Task: estimate the GGA-PBEsol result for a sheet of CaCdCl4 (on the lattice of CaZnCl4) (remark: without LO-TO splitting).
Answer: highest optical phonon frequency at Γ 306 cm^-1

Q: What does MEAM (force field) give for hexagonal close-packed Ti ((0001) in-plane biaxial strain of +1%, no out-of-plane cell relaxation) (remark: without LO-TO splitting)?
A: The highest optical phonon frequency at Γ is 210 cm^-1.

Q: What does MACE-MPA-0+D3(BJ) (machine-learned potential) give for BiO₁₄Sb₃Zr₄ (space group R-3m, no. 166) (remark: without LO-TO splitting)?
A: The highest optical phonon frequency at Γ is 741 cm^-1.

Task: estimate the MACE-MPA-0 (machine-learned potential) result for Ga₄PSb₃ (space group P-43m, no. 215) (remark: without LO-TO splitting).
Answer: highest optical phonon frequency at Γ 323 cm^-1